We ran r2SCAN meta-GGA on LaMn2Ge2 (I4/mmm) and found that its high-frequency edge of the phonon DOS is 240 cm⁻¹, its first moment of the normalized phonon density of states is 155 cm⁻¹, its Debye temperature from the mean lattice vibrational frequency is 298 K, its largest gap in the phonon spectrum is 0 cm⁻¹, its zero-point energy correction is 28.9 meV atom⁻¹ and its specific heat capacity at constant volume cV (T = 298 K) is 0.300 J g⁻¹ K⁻¹.

When La3ZnAlS7 (P63) is calculated with r2SCAN meta-GGA, the high-frequency edge of the phonon DOS is 486 cm⁻¹, the highest Γ-point LO phonon wavenumber is 486 cm⁻¹, the first moment of the normalized phonon density of states is 202 cm⁻¹, the Debye temperature from the mean lattice vibrational frequency is 388 K, the largest gap in the phonon spectrum is 63 cm⁻¹ and the zero-point energy correction is 37.6 meV atom⁻¹.

When AsSeS (P2_1, #4) is calculated with r2SCAN+rVV10, the high-frequency edge of the phonon DOS is 370 cm⁻¹, the highest Γ-point LO phonon wavenumber is 370 cm⁻¹, the first moment of the normalized phonon density of states is 172 cm⁻¹, the Debye temperature from the mean lattice vibrational frequency is 330 K, the largest gap in the phonon spectrum is 26 cm⁻¹ and the zero-point energy correction is 31.9 meV atom⁻¹.

When NbGe2 (P6_222, #180) is calculated with r2SCAN meta-GGA, the high-frequency edge of the phonon DOS is 273 cm⁻¹, the first moment of the normalized phonon density of states is 178 cm⁻¹, the Debye temperature from the mean lattice vibrational frequency is 342 K, the largest gap in the phonon spectrum is 0 cm⁻¹, the zero-point energy correction is 33.1 meV atom⁻¹ and the specific heat capacity at constant volume cV (T = 298 K) is 0.294 J g⁻¹ K⁻¹.

We ran r2SCAN+U on MnTiO3 (R3c, #161) and found that its high-frequency edge of the phonon DOS is 773 cm⁻¹, its first moment of the normalized phonon density of states is 352 cm⁻¹, its Debye temperature from the mean lattice vibrational frequency is 675 K, its largest gap in the phonon spectrum is 94 cm⁻¹, its zero-point energy correction is 65.4 meV atom⁻¹ and its specific heat capacity at constant volume cV (T = 298 K) is 0.642 J g⁻¹ K⁻¹.

We ran r2SCAN meta-GGA on HgBeS2 (Pna2_1, #33) and found that its high-frequency edge of the phonon DOS is 581 cm⁻¹, its highest Γ-point LO phonon wavenumber is 581 cm⁻¹, its first moment of the normalized phonon density of states is 265 cm⁻¹, its Debye temperature from the mean lattice vibrational frequency is 508 K, its largest gap in the phonon spectrum is 121 cm⁻¹ and its zero-point energy correction is 49.2 meV atom⁻¹.

When Sr2Sn3O8 (C2/m, #12) is calculated with r2SCAN meta-GGA, the high-frequency edge of the phonon DOS is 643 cm⁻¹, the highest Γ-point LO phonon wavenumber is 643 cm⁻¹, the first moment of the normalized phonon density of states is 336 cm⁻¹, the Debye temperature from the mean lattice vibrational frequency is 644 K, the largest gap in the phonon spectrum is 0 cm⁻¹ and the zero-point energy correction is 62.5 meV atom⁻¹.

We ran r2SCAN meta-GGA on Ag3Cu3P2S8 (P1, #1) and found that its high-frequency edge of the phonon DOS is 531 cm⁻¹, its highest Γ-point LO phonon wavenumber is 527 cm⁻¹, its first moment of the normalized phonon density of states is 212 cm⁻¹, its Debye temperature from the mean lattice vibrational frequency is 407 K, its largest gap in the phonon spectrum is 76 cm⁻¹ and its zero-point energy correction is 39.5 meV atom⁻¹.

When Sr2AgRuO6 (R3, #146) is calculated with r2SCAN meta-GGA (remark: may be too low, without LO-TO splitting), the high-frequency edge of the phonon DOS is 630 cm⁻¹.

We ran r2SCAN meta-GGA on GdRuO4 (C2/c, #15) and found that its high-frequency edge of the phonon DOS is 761 cm⁻¹, its first moment of the normalized phonon density of states is 351 cm⁻¹, its Debye temperature from the mean lattice vibrational frequency is 674 K, its largest gap in the phonon spectrum is 0 cm⁻¹, its zero-point energy correction is 65.3 meV atom⁻¹ and its specific heat capacity at constant volume cV (T = 298 K) is 0.358 J g⁻¹ K⁻¹.

When MgNiF6 (R-3, #148) is calculated with r2SCAN+U, the high-frequency edge of the phonon DOS is 715 cm⁻¹, the highest Γ-point LO phonon wavenumber is 715 cm⁻¹, the first moment of the normalized phonon density of states is 348 cm⁻¹, the Debye temperature from the mean lattice vibrational frequency is 668 K, the largest gap in the phonon spectrum is 113 cm⁻¹ and the zero-point energy correction is 64.8 meV atom⁻¹.

When Sr2V2O7 (P-1) is calculated with r2SCAN meta-GGA, the high-frequency edge of the phonon DOS is 987 cm⁻¹, the highest Γ-point LO phonon wavenumber is 987 cm⁻¹, the first moment of the normalized phonon density of states is 368 cm⁻¹, the Debye temperature from the mean lattice vibrational frequency is 705 K, the largest gap in the phonon spectrum is 57 cm⁻¹ and the zero-point energy correction is 68.4 meV atom⁻¹.

We ran r2SCAN+rVV10 on W3MoTe2Se6 (P-6m2, #187) and found that its high-frequency edge of the phonon DOS is 305 cm⁻¹, its first moment of the normalized phonon density of states is 181 cm⁻¹, its Debye temperature from the mean lattice vibrational frequency is 348 K, its largest gap in the phonon spectrum is 0 cm⁻¹, its zero-point energy correction is 33.7 meV atom⁻¹ and its specific heat capacity at constant volume cV (T = 298 K) is 0.202 J g⁻¹ K⁻¹.

We ran r2SCAN+rVV10 on KBiGeS4 (P2_1/c, #14) and found that its high-frequency edge of the phonon DOS is 435 cm⁻¹, its highest Γ-point LO phonon wavenumber is 434 cm⁻¹, its first moment of the normalized phonon density of states is 181 cm⁻¹, its Debye temperature from the mean lattice vibrational frequency is 348 K, its largest gap in the phonon spectrum is 91 cm⁻¹ and its zero-point energy correction is 33.7 meV atom⁻¹.

We ran r2SCAN+U on grattarolaite (Fe3O3(PO4)) and found that its high-frequency edge of the phonon DOS is 1143 cm⁻¹, its highest Γ-point LO phonon wavenumber is 1143 cm⁻¹, its first moment of the normalized phonon density of states is 433 cm⁻¹, its Debye temperature from the mean lattice vibrational frequency is 832 K, its largest gap in the phonon spectrum is 195 cm⁻¹ and its zero-point energy correction is 80.6 meV atom⁻¹.

When SmMoO4Cl (C2/m) is calculated with r2SCAN meta-GGA, the high-frequency edge of the phonon DOS is 997 cm⁻¹, the highest Γ-point LO phonon wavenumber is 996 cm⁻¹, the first moment of the normalized phonon density of states is 328 cm⁻¹, the Debye temperature from the mean lattice vibrational frequency is 630 K, the largest gap in the phonon spectrum is 342 cm⁻¹ and the zero-point energy correction is 61.1 meV atom⁻¹.

We ran r2SCAN+U on BaNiIrO6 (P312, #149) and found that its high-frequency edge of the phonon DOS is 717 cm⁻¹, its first moment of the normalized phonon density of states is 372 cm⁻¹, its Debye temperature from the mean lattice vibrational frequency is 713 K, its largest gap in the phonon spectrum is 137 cm⁻¹, its zero-point energy correction is 69.2 meV atom⁻¹ and its specific heat capacity at constant volume cV (T = 298 K) is 0.345 J g⁻¹ K⁻¹.

When MgGa2GeN4 (I-42m, #121) is calculated with r2SCAN meta-GGA, the high-frequency edge of the phonon DOS is 787 cm⁻¹, the highest Γ-point LO phonon wavenumber is 787 cm⁻¹, the first moment of the normalized phonon density of states is 434 cm⁻¹, the Debye temperature from the mean lattice vibrational frequency is 833 K, the largest gap in the phonon spectrum is 129 cm⁻¹ and the zero-point energy correction is 80.8 meV atom⁻¹.

When La2AgCuO2Te2 (P-4m2, #115) is calculated with r2SCAN meta-GGA, the high-frequency edge of the phonon DOS is 504 cm⁻¹, the highest Γ-point LO phonon wavenumber is 504 cm⁻¹, the first moment of the normalized phonon density of states is 161 cm⁻¹, the Debye temperature from the mean lattice vibrational frequency is 309 K, the largest gap in the phonon spectrum is 59 cm⁻¹ and the zero-point energy correction is 30.0 meV atom⁻¹.

We ran r2SCAN meta-GGA on CsPbPO4 (Pnma, #62) and found that its high-frequency edge of the phonon DOS is 1087 cm⁻¹, its highest Γ-point LO phonon wavenumber is 1087 cm⁻¹, its first moment of the normalized phonon density of states is 367 cm⁻¹, its Debye temperature from the mean lattice vibrational frequency is 703 K, its largest gap in the phonon spectrum is 309 cm⁻¹ and its zero-point energy correction is 68.2 meV atom⁻¹.

We ran r2SCAN+rVV10 on Cs4CdSb2Cl12 (R-3m) and found that its high-frequency edge of the phonon DOS is 304 cm⁻¹, its first moment of the normalized phonon density of states is 111 cm⁻¹, its Debye temperature from the mean lattice vibrational frequency is 214 K, its largest gap in the phonon spectrum is 16 cm⁻¹, its zero-point energy correction is 20.7 meV atom⁻¹ and its specific heat capacity at constant volume cV (T = 298 K) is 0.349 J g⁻¹ K⁻¹.

We ran r2SCAN+U+rVV10 on LiAgMnI4 (I-4, #82) and found that its high-frequency edge of the phonon DOS is 318 cm⁻¹, its highest Γ-point LO phonon wavenumber is 316 cm⁻¹, its first moment of the normalized phonon density of states is 114 cm⁻¹, its Debye temperature from the mean lattice vibrational frequency is 219 K, its largest gap in the phonon spectrum is 86 cm⁻¹ and its zero-point energy correction is 21.3 meV atom⁻¹.

When TlHoSe2 (R-3m, #166) is calculated with r2SCAN+rVV10, the high-frequency edge of the phonon DOS is 201 cm⁻¹, the highest Γ-point LO phonon wavenumber is 201 cm⁻¹, the first moment of the normalized phonon density of states is 102 cm⁻¹, the Debye temperature from the mean lattice vibrational frequency is 196 K, the largest gap in the phonon spectrum is 7 cm⁻¹ and the zero-point energy correction is 19.0 meV atom⁻¹.

We ran r2SCAN+rVV10 on Na2MnTe2 (Ibam) and found that its high-frequency edge of the phonon DOS is 221 cm⁻¹, its highest Γ-point LO phonon wavenumber is 221 cm⁻¹, its first moment of the normalized phonon density of states is 120 cm⁻¹, its Debye temperature from the mean lattice vibrational frequency is 230 K, its largest gap in the phonon spectrum is 0 cm⁻¹ and its zero-point energy correction is 22.3 meV atom⁻¹.

When MgCrBO4 (Pnma, #62) is calculated with r2SCAN+U, the high-frequency edge of the phonon DOS is 1143 cm⁻¹, the highest Γ-point LO phonon wavenumber is 1135 cm⁻¹, the first moment of the normalized phonon density of states is 518 cm⁻¹, the Debye temperature from the mean lattice vibrational frequency is 994 K, the largest gap in the phonon spectrum is 29 cm⁻¹ and the zero-point energy correction is 96.4 meV atom⁻¹.

When Y2ZnS4 (Pnma, #62) is calculated with r2SCAN meta-GGA, the high-frequency edge of the phonon DOS is 377 cm⁻¹, the highest Γ-point LO phonon wavenumber is 377 cm⁻¹, the first moment of the normalized phonon density of states is 195 cm⁻¹, the Debye temperature from the mean lattice vibrational frequency is 374 K, the largest gap in the phonon spectrum is 0 cm⁻¹ and the zero-point energy correction is 36.3 meV atom⁻¹.

When CaLa2F8 (C2/m, #12) is calculated with r2SCAN meta-GGA, the high-frequency edge of the phonon DOS is 481 cm⁻¹, the highest Γ-point LO phonon wavenumber is 481 cm⁻¹, the first moment of the normalized phonon density of states is 236 cm⁻¹, the Debye temperature from the mean lattice vibrational frequency is 452 K, the largest gap in the phonon spectrum is 17 cm⁻¹ and the zero-point energy correction is 43.9 meV atom⁻¹.

When SnIrS (P2_1/c, #14) is calculated with r2SCAN meta-GGA, the high-frequency edge of the phonon DOS is 327 cm⁻¹, the first moment of the normalized phonon density of states is 191 cm⁻¹, the Debye temperature from the mean lattice vibrational frequency is 367 K, the largest gap in the phonon spectrum is 21 cm⁻¹, the zero-point energy correction is 35.6 meV atom⁻¹ and the specific heat capacity at constant volume cV (T = 298 K) is 0.201 J g⁻¹ K⁻¹.

We ran r2SCAN meta-GGA on Ba3(PSe4)(PO4) (P-1, #2) and found that its high-frequency edge of the phonon DOS is 1083 cm⁻¹, its highest Γ-point LO phonon wavenumber is 1083 cm⁻¹, its first moment of the normalized phonon density of states is 279 cm⁻¹, its Debye temperature from the mean lattice vibrational frequency is 536 K, its largest gap in the phonon spectrum is 336 cm⁻¹ and its zero-point energy correction is 51.9 meV atom⁻¹.

When Ca(OH)2 (C2/c, #15) is calculated with r2SCAN meta-GGA, the high-frequency edge of the phonon DOS is 3804 cm⁻¹, the highest Γ-point LO phonon wavenumber is 3804 cm⁻¹, the first moment of the normalized phonon density of states is 826 cm⁻¹, the Debye temperature from the mean lattice vibrational frequency is 1585 K, the largest gap in the phonon spectrum is 2707 cm⁻¹ and the zero-point energy correction is 153.7 meV atom⁻¹.

We ran r2SCAN meta-GGA on Sr2SnN2 (Cmce, #64) (remark: may be too low, without LO-TO splitting) and found that its high-frequency edge of the phonon DOS is 574 cm⁻¹.

When KSnSb (P63mc) is calculated with r2SCAN+rVV10, the high-frequency edge of the phonon DOS is 182 cm⁻¹, the first moment of the normalized phonon density of states is 104 cm⁻¹, the Debye temperature from the mean lattice vibrational frequency is 200 K, the largest gap in the phonon spectrum is 12 cm⁻¹, the zero-point energy correction is 19.4 meV atom⁻¹ and the specific heat capacity at constant volume cV (T = 298 K) is 0.261 J g⁻¹ K⁻¹.